Simulation summary

When Ge(111) bearing one H per top Ge atom, following adsorption of 1.6 HF per nm² (1.25 nm² surface cell) is calculated with r2SCAN+rVV10 (remark: a rebuilt layer, which a real surface needn't reach), the Q<sub>Bader</sub> (mean) of added F bound to 1 H is -0.79 e and the mean F-H bond length for added F bonded to 1 H is 0.947 angstrom.
When an a-Si<sub>2</sub>N<sub>2</sub>O surface with 1.7 NH<sub>2</sub>, 3.4 OH and 3.4 NH per nm², after 6.8 HF per nm² have adsorbed (1.18 nm² surface cell) is calculated with r2SCAN+rVV10 (remark: a rebuilt layer, which a real surface needn't reach; one patch of a glass that a learned potential made; the starting surface has a lower form), the Q<sub>Bader</sub> (mean) of added F bound to 1 Si is -0.87 e and the mean F-Si bond length for added F bonded to 1 Si is 1.585 angstrom.
We ran r2SCAN+rVV10 on monolayer MoS2, after replacing 2.9 S per nm² by 2 O each (1.40 nm² cell) (remark: a rebuilt layer, which a real surface needn't reach; this coverage is unstable against its neighbours, or a lower structure was missed) and found that its Bader charge averaged over added oxygen atoms that each bind 3 Mo and sit over 0.6 Å below one or more of those is -1.12 e and its average d(O–Mo) (added O bound to 3 Mo, one or more of which sit over 0.6 Å above it) is 2.074 angstrom.
When 4H-SiC(11-20) dosed from the pristine state to 7.5 adsorbed HF per nm² (1.07 nm² surface cell) is calculated with r2SCAN+rVV10, the Q<sub>Bader</sub> (mean) of added F bound to 1 Si is -0.88 e and the mean F-Si bond length for added F bonded to 1 Si is 1.606 angstrom.
When GaN(10-10), with one F on each top Ga and one H on each top N, after adsorbing 1.0 HF per nm² (0.99 nm² cell) is calculated with r2SCAN+rVV10, the Q<sub>Bader</sub> (mean) of added F bound to 1 H is -0.77 e and the mean F-H bond length for added F bonded to 1 H is 0.946 angstrom.
We ran r2SCAN+rVV10 on initially bare WO<sub>3</sub>(001) (monoclinic phase), 1.8 O/nm² exchanged, 2 Cl in for every O out (1.08 nm² surface cell) and found that its Q<sub>Bader</sub> (mean) of added Cl bound to 1 W is -0.48 e and its mean Cl-W bond length for added Cl bonded to 1 W is 2.312 angstrom.
When initially unpassivated cobalt (0001) surface with chlorine adsorbed to an areal density of 4.8 atoms/nm² (0.63 nm² surface cell) is calculated with r2SCAN+rVV10, the mean Bader charge (added Cl bonded to 3 Co, in an hcp hollow) is -0.55 e and the mean Cl-Co bond length (added Cl bonded to 3 Co, in an hcp hollow) is 2.343 Å.
When initially unpassivated rhodium (111) surface with fluorine adsorbed to an areal density of 1.3 atoms/nm² (0.75 nm² surface cell) is calculated with r2SCAN+rVV10 (remark: its electronic state is in doubt; r2SCAN+rVV10's magnetism here may be an artefact), the average net charge from Bader analysis per added F atom in the fcc hollow position, coordinated by 3 Rh is -0.64 e and the mean bonded F–Rh interatomic distance for added fluorine occupying an fcc hollow and attached to 3 Rh is 2.222 angstrom.
We ran r2SCAN+rVV10 on AlN(0001), with three F for every four top Al atoms, after adsorbing 4.0 HF per nm² (1.00 nm² cell) (remark: a rebuilt layer, which a real surface needn't reach; the polar slab has an unscreened field) and found that its Bader charge averaged over added fluorine atoms that each bind 2 Al and sit over 0.6 Å below one or more of those is -0.92 e and its average d(F–Al) (added F bound to 2 Al, one or more of which sit over 0.6 Å above it) is 1.795 angstrom.
We ran r2SCAN+rVV10 on initially unpassivated palladium (100) surface with chlorine adsorbed to an areal density of 3.3 atoms/nm² (1.21 nm² surface cell) (remark: its electronic state is in doubt; r2SCAN+rVV10's magnetism here may be an artefact) and found that its Q<sub>Bader</sub> (mean) of added Cl bound to 4 Pd is -0.42 e and its mean Cl-Pd bond length for added Cl bonded to 4 Pd is 2.512 angstrom.
We ran r2SCAN+rVV10 on a rearranged form of amorphous Ta2O5 with OH, after adsorbing 3.1 HCl per nm² (1.27 nm² cell) (remark: one patch of a glass that a learned potential made; the starting surface has a lower form) and found that its Q<sub>Bader</sub> (mean) of added Cl bound to 1 Ta is -0.63 e and its mean Cl-Ta bond length for added Cl bonded to 1 Ta is 2.394 angstrom.
We ran r2SCAN+rVV10 on a rearranged form of fluorinated α-Al2O3(1-102), with terminal F and bridging F, after replacing 0.8 O per nm² by 2 F each (1.22 nm² surface cell) (remark: a rebuilt layer, which a real surface needn't reach) and found that its Q<sub>Bader</sub> (mean) of added F bound to 2 Al is -0.90 e and its mean F-Al bond length for added F bonded to 2 Al is 1.833 angstrom.